Ba2HoSbO6 (Fm-3m) | PBEsol (remark: not the ground state) | magnetic moment: 0.4 μB/atom
Y4CSeS2 (P2/m) | PBEsol | resistivity at 300 K: 29 μΩ cm